First-principles data

## Ba(SCN)2 [C2/c]
r²SCAN results
C44: 11.0 GPa
C55: 7.6 GPa
C66: 16.2 GPa
C15: 7.0 GPa
C25: 4.4 GPa
C35: 6.2 GPa

## Ag5Zn [P-62m, #189]
r²SCAN results
C11: 144 GPa
C12: 93.5 GPa
C13: 72.7 GPa
C33: 170 GPa
C44: 21.6 GPa